Computed values

1. WTiO4 (space group P21212), (100) surface, 7.0 Å film: DFT (LDA) (remark: doubtful: the average over energy may be far from the value at the Fermi level itself, and can even change the other way) electronic density of states near the Fermi level (within about 0.2 eV) 0.568 states/eV per atom
2. ZrScN<sub>2</sub> (space group R-3m, no. 166): DFT-r2SCAN unit-cell parameter a 3.210 angstrom, lattice constant c 15.75 angstrom
3. CeAl2Ge2 (space group P-3m1), (11-20) surface, 8.5 Å film: DFT-r2SCAN (remark: doubtful) net magnetic moment μ 0.32 Bohr magnetons per atom
4. Pt3SSe3Te2 (space group Cm), neutral Te-on-Se antisite (site 1 of 3), 27-atom cell, from the pure elements: rVV10 ΔE<sub>f</sub> 0.29 eV
5. GeHfO3 (space group R3m): DFT-HSE06 theoretical energy gap 4.75 eV
6. CsLiPbSe2 (space group C2/m): HSE03+SOC CBM effective mass 0.52 m₀
7. AgRbO<sub>2</sub> (space group Cmcm, no. 63), (100)-oriented surface, 11.6 Å thick film: DFT-r2SCAN IP 4.09 eV
8. RuNi2Cu2Al5 (space group P4/mmm), (110) surface, 8.4 Å film: DFT-r2SCAN avg. NN distance r<sub>NN</sub> 2.476 angstrom, geometric slab thickness excluding atomic radii 6.453 angstrom, shortest interatomic contact 2.361 angstrom
9. GaAuMg<sub>2</sub>Sr (space group I4mm, no. 107), (100)-oriented surface, 4.4 Å thick film: r2SCAN+SOC electronic density of states near the Fermi level (within about 0.2 eV) 0.612 states/eV per atom
10. ZnMgS<sub>2</sub> (space group I-42d, no. 122): PET-OMAD-S (machine-learned potential) volume per atom 20.8 Å^3/atom
11. GaRbP (space group C2/m, no. 12), (010)-oriented surface, 5.9 Å thick film: DFT-r2SCAN IP 2.67 eV
12. CaBiS2Br (space group C2/m), (010) surface, 8.0 Å film: DFT-HSE06 surface energy per unit area 0.39 J/m²
13. Pd<sub>4</sub>Zr<sub>3</sub>SbPAs<sub>2</sub> (space group Fmm2, no. 42): DFT-r2SCAN volume per atom 20.7 Å^3/atom
14. Na2CdPbO4 (space group P2/m), neutral Na vacancy (site 2 of 2), 32-atom cell, from the pure elements: DFT-HSE06 (remark: doubtful: it includes the strain energy of another functional's geometry) ΔE<sub>f</sub> 4.35 eV
15. InBa<sub>2</sub>O<sub>4</sub> (space group I4/mmm, no. 139), (100)-oriented surface, 10.5 Å thick film: mBEEF (remark: doubtful: it includes the strain energy of another functional's geometry) surface energy per unit area 0.73 J/m²
16. GaGe2Sb (space group I-42d): r2SCAN+SOC (remark: doubtful: it includes the strain energy of another functional's geometry) E<sub>f</sub> -0.01 eV/atom